- a-GaZnO (Ga:Zn = 5:1), mean spectrum of 64 random O atoms, no defects, spectrum broadened by 1 eV and calibrated in energy to the experimental ZnO peak: r2SCAN with half a core hole (remark: not checked against measurements; a learned potential made the glass) peak cross-section of the O K-edge absorption (the only peak) 1.03 Mb
- a-InGaO (In:Ga = 1:5), O atom (neighbours Ga at 1.84 Å (which has 5 O), Ga at 1.92 Å (5 O), In at 2.07 Å (5 O)), defect-free, melt-quenched sample 1, broadened by 1 eV, energy scale aligned to the experimental peak of ZnO: r2SCAN with a full core hole (remark: not checked against measurements; a learned potential made the glass) peak cross-section of the O K-edge absorption (1st of 3 peaks) 1.21 Mb, peak cross-section of the O K-edge absorption (2nd of 3 peaks) 0.83 Mb, peak cross-section of the O K-edge absorption (3rd of 3 peaks) 0.65 Mb
- a-InGaO (In:Ga = 2:1), O atom (neighbours Ga at 1.99 Å (which has 5 O), In at 2.09 Å (4 O), In at 2.15 Å (5 O), In at 2.65 Å (6 O)), quenched sample #4, defects: none, rearranged to lower energy, broadening: 1 eV, energy calibration: measured ZnO peak: LAK with a full core hole on r2SCAN geometries (remark: not checked against measurements; a learned potential made the glass) peak cross-section of the O K-edge absorption (1st of 3 peaks) 0.66 Mb, peak cross-section of the O K-edge absorption (2nd of 3 peaks) 0.63 Mb, peak cross-section of the O K-edge absorption (3rd of 3 peaks) 0.79 Mb
- a-InZnO (In:Zn = 1:1), O atom (neighbours Zn at 1.98 Å (which has 4 O), Zn at 1.99 Å (4 O), Zn at 2.04 Å (4 O), In at 2.24 Å (5 O)), defect-free, melt-quenched sample 7, broadened by 1 eV, energy scale aligned to the experimental peak of ZnO: r2SCAN with a full core hole (remark: not checked against measurements; a learned potential made the glass) peak cross-section of the O K-edge absorption (1st of 3 peaks) 1.13 Mb, peak cross-section of the O K-edge absorption (2nd of 3 peaks) 0.90 Mb, peak cross-section of the O K-edge absorption (3rd of 3 peaks) 0.39 Mb
- amorphous mixed oxide of indium, gallium and zinc in the atomic proportions 1:3:6, O atom (neighbours Ga at 1.83 Å (which has 4 O), Ga at 1.84 Å (4 O), Zn at 1.99 Å (4 O)), defect-free, melt-quenched sample 7, broadened by 1 eV, energy scale aligned to the experimental peak of ZnO: LAK with a full core hole on r2SCAN geometries (remark: not checked against measurements; a learned potential made the glass) peak cross-section of the O K-edge absorption (1st of 2 peaks) 1.28 Mb, peak cross-section of the O K-edge absorption (2nd of 2 peaks) 0.87 Mb
- a-InGaO (In:Ga = 3:1), O atom (neighbours Ga at 1.91 Å (which has 4 O), In at 2.21 Å (6 O), In at 2.21 Å (5 O), In at 2.25 Å (5 O)), defect-free, melt-quenched sample 8, broadened by 1 eV, energy scale aligned to the experimental peak of ZnO: LAK with a full core hole on r2SCAN geometries (remark: not checked against measurements; a learned potential made the glass) peak cross-section of the O K-edge absorption (1st of 2 peaks) 0.96 Mb, peak cross-section of the O K-edge absorption (2nd of 2 peaks) 0.73 Mb
- amorphous mixed oxide of indium, gallium and zinc in the atomic proportions 1:3:2, O atom (of a hydroxyl; neighbours Ga at 1.95 Å (which has 5 O), Ga at 1.99 Å (5 O); H at 0.974 Å; 0.97 Å from the defect) at interstitial H (charge +1; as a hydroxyl; nearest metals Ga at 2.5 Å, Ga at 2.5 Å, Ga at 3.3 Å, Zn at 3.4 Å and Ga at 3.5 Å), broadened by 1 eV, energy scale aligned to the experimental peak of ZnO: r2SCAN with a full core hole (remark: not checked against measurements; a learned potential made the glass) peak cross-section of the O K-edge absorption (1st of 2 peaks) 1.63 Mb, peak cross-section of the O K-edge absorption (2nd of 2 peaks) 0.50 Mb
- amorphous mixed oxide of indium, gallium and zinc in the atomic proportions 3:1:2, O atom (of a hydroxyl; neighbours Zn at 1.99 Å (which has 4 O), In at 2.16 Å (6 O), Ga at 2.30 Å (5 O); H at 0.973 Å; 0.97 Å from the defect) at interstitial H (charge +1; as a hydroxyl; nearest metals Zn at 2.5 Å, In at 2.7 Å, Ga at 2.8 Å, Ga at 3.0 Å and In at 3.1 Å), broadened by 1 eV, energy scale aligned to the experimental peak of ZnO: LAK with a full core hole on r2SCAN geometries (remark: not checked against measurements; a learned potential made the glass; the structure isn't a minimum in HSE06) peak cross-section of the O K-edge absorption (the only peak) 1.48 Mb